DFT results

Compound & Symmetry & Method & Largest longitudinal piezoelectric stress constant [C/m2] & max. longitudinal piezo coefficient d [pC/N] & max. piezo charge constant d (shear mode) [pC/N] & Magnitude of dh [pC/N] & Longitudinal g_max [mV m/N] & Maximum thickness-mode electromechanical coupling coefficient k_t² [%] \\
\hline
TlCd(NO2)3 & R3 & r2SCAN & 0.22 & 6.2 & 11.8 & 4.8 & 63.9 & 0.8 \\